DFT results

amorphous InGaZnO$_4$ with a low mass density of 5.53 g cm⁻³, Zn atom (bonded to 4 O; to 3 O without the defect; 2.94 Å from the defect) at interstitial H (charge -1; as H on metal; nearest metals In at 1.8 Å, In at 2.1 Å, Zn at 2.9 Å, In at 3.4 Å and In at 3.5 Å) / HSE06 on r2SCAN geometries (remark: such values missed their lab check; a learned potential made the glass; usually not the lowest form at this charge; the sign means little, as η is near 1) / electric quadrupole interaction constant C_Q(⁶⁷Zn): -45.4 MHz
amorphous In-Ga-Zn oxide (In:Ga:Zn = 1:2:1), Zn atom (bonded to 4 O at 1.90 to 2.14 Å), defect-free, quenched sample 3 / HSE06 on r2SCAN geometries (remark: such values missed their lab check; a learned potential made the glass; the sign means little, as η is near 1) / electric quadrupole interaction constant C_Q(⁶⁷Zn): -26.1 MHz
amorphous In-Ga-Zn oxide (In:Ga:Zn = 3:1:2), Zn atom (bonded to 4 O at 1.86 to 2.05 Å), defect-free, quenched sample 3 / r2SCAN with semicore states (remark: such values missed their lab check; a learned potential made the glass) / electric quadrupole interaction constant C_Q(⁶⁷Zn): -27.0 MHz
amorphous Ga-Zn oxide (Ga:Zn = 1:2), Zn atom (bonded to 4 O at 1.89 to 2.24 Å), defect-free, quenched sample 2 / r2SCAN with semicore states (remark: such values missed their lab check; a learned potential made the glass) / electric quadrupole interaction constant C_Q(⁶⁷Zn): 34.6 MHz
amorphous oxide of Ga and Zn in the atomic ratio 1:1, Zn atom (bonded to 4 O; 3.47 Å from the defect) at interstitial H (charge -1; as a hydroxyl; nearest metals Ga at 2.3 Å, Zn at 2.5 Å, Zn at 2.8 Å, Zn at 2.9 Å and Zn at 3.0 Å) / r²SCAN (remark: such values missed their lab check; a learned potential made the glass; metals trap two of the electrons, and in HSE06 such forms are almost never as stable as charge +1; includes a lasting rearrangement of the glass) / electric quadrupole interaction constant C_Q(⁶⁷Zn): -31.8 MHz / EFG asymmetry parameter η: 0.66
amorphous In-Ga-Zn-O (In:Ga:Zn = 1:3:6), Zn atom (bonded to 3 O; to 4 O without the defect; 2.29 Å from the defect) at an O vacancy holding one H (charge +1; as H on metal; the missing O was bonded to 1 In, 1 Ga and 1 Zn; nearest metals Ga at 2.0 Å, Zn at 2.3 Å, In at 2.7 Å, Zn at 3.3 Å and Zn at 3.5 Å) / HSE06 on r2SCAN geometries (remark: such values missed their lab check; a learned potential made the glass; includes a lasting rearrangement of the glass) / electric quadrupole interaction constant C_Q(⁶⁷Zn): 47.1 MHz
amorphous In-Ga-Zn-O (In:Ga:Zn = 1:1:2), Zn atom (bonded to 4 O; 3.12 Å from the defect) at an O vacancy holding one H (charge -1; as H on metal; the missing O was bonded to 1 In, 1 Ga and 2 Zn; nearest metals In at 1.7 Å, In at 2.1 Å, Zn at 2.2 Å, Ga at 2.7 Å and Zn at 3.2 Å) / r²SCAN (remark: such values missed their lab check; a learned potential made the glass; metals trap two of the electrons, and in HSE06 such forms are almost never as stable as charge +1; includes a lasting rearrangement of the glass) / electric quadrupole interaction constant C_Q(⁶⁷Zn): -15.9 MHz / EFG asymmetry parameter η: 0.81
amorphous In-Ga-Zn-O (In:Ga:Zn = 1:3:2), Zn atom (bonded to 4 O; 3.66 Å from the defect) at an O vacancy holding one H (charge +1; as H on metal; the missing O was bonded to 1 In, 1 Ga and 1 Zn; nearest metals Zn at 1.8 Å, In at 2.2 Å, Ga at 2.7 Å, Zn at 3.3 Å and Zn at 3.7 Å) / r²SCAN (remark: such values missed their lab check; a learned potential made the glass) / electric quadrupole interaction constant C_Q(⁶⁷Zn): 18.8 MHz / EFG asymmetry parameter η: 0.44
amorphous In-Ga-Zn-O (In:Ga:Zn = 3:1:1), Zn atom (bonded to 4 O; 3.24 Å from the defect) at an O vacancy holding one H (charge +1; as H on metal; the missing O was bonded to 1 In and 3 Zn; nearest metals In at 2.0 Å, Zn at 2.1 Å, Zn at 2.2 Å, Zn at 2.7 Å and Zn at 3.2 Å) / LAK on r2SCAN geometries (remark: such values missed their lab check; a learned potential made the glass) / electric quadrupole interaction constant C_Q(⁶⁷Zn): -17.5 MHz
amorphous In-Ga-Zn-O (In:Ga:Zn = 1:1:4), Zn atom (bonded to 4 O at 1.90 to 2.02 Å), non-defective cell, melt-quench realization 1 / LAK on r2SCAN geometries (remark: such values missed their lab check; a learned potential made the glass) / electric quadrupole interaction constant C_Q(⁶⁷Zn): -18.2 MHz
amorphous oxide of In and Zn in the atomic ratio 1:2, Zn atom (bonded to 5 O; to 4 O without the defect; 3.87 Å from the defect) at an O vacancy (charge 0; the missing O was bonded to 1 In and 3 Zn; nearest metals In at 1.9 Å, Zn at 2.0 Å, Zn at 2.5 Å, Zn at 2.6 Å and Zn at 3.3 Å) / HSE06 on r2SCAN geometries (remark: such values missed their lab check; a learned potential made the glass; the structure isn't a minimum in HSE06; includes a lasting rearrangement of the glass) / electric quadrupole interaction constant C_Q(⁶⁷Zn): 9.7 MHz
amorphous oxide of In and Zn in the atomic ratio 1:1, Zn atom (bonded to 4 O; 2.75 Å from the defect) at interstitial H (charge -1; as a hydroxyl; nearest metals Zn at 2.5 Å, Zn at 2.5 Å, Zn at 2.6 Å, In at 2.6 Å and In at 2.6 Å) / HSE06 on r2SCAN geometries (remark: such values missed their lab check; a learned potential made the glass; metals trap two of the electrons, and in HSE06 such forms are almost never as stable as charge +1) / electric quadrupole interaction constant C_Q(⁶⁷Zn): 41.5 MHz
amorphous In-Zn oxide (In:Zn = 1:5), Zn atom (bonded to 5 O; to 4 O without the defect; 2.73 Å from the defect) at interstitial H (charge -1; as H on metal; nearest metals Zn at 1.7 Å, Zn at 1.9 Å, In at 2.5 Å, Zn at 2.6 Å and Zn at 2.7 Å) / LAK on r2SCAN geometries (remark: such values missed their lab check; a learned potential made the glass; usually not the lowest form at this charge) / electric quadrupole interaction constant C_Q(⁶⁷Zn): 24.1 MHz
amorphous Ga-Zn oxide (Ga:Zn = 2:1), Zn atom (bonded to 4 O; 2.70 Å from the defect) at an O vacancy holding two H (charge 0; as two H on metals; the missing O was bonded to 3 Ga; nearest metals Ga at 1.6 Å, Ga at 2.2 Å, Ga at 3.1 Å, Zn at 3.2 Å and Ga at 3.3 Å) / LAK on r2SCAN geometries (remark: such values missed their lab check; a learned potential made the glass) / electric quadrupole interaction constant C_Q(⁶⁷Zn): 17.3 MHz
amorphous In-Ga-Zn-O (In:Ga:Zn = 2:2:1), Zn atom (bonded to 4 O at 1.88 to 2.13 Å), non-defective cell, melt-quench realization 6 / HSE06 on r2SCAN geometries (remark: such values missed their lab check; a learned potential made the glass; the sign means little, as η is near 1) / electric quadrupole interaction constant C_Q(⁶⁷Zn): -23.1 MHz